Calculated properties

NiCuAg₂O₄ (P2/m, monoclinic) was studied in r2SCAN+U, where its nearest neighbours (Ni–O) equals 1.97 Å, its nearest neighbours (Cu–O) equals 1.99 Å and its nearest neighbours (Ag–O) equals 2.06 Å.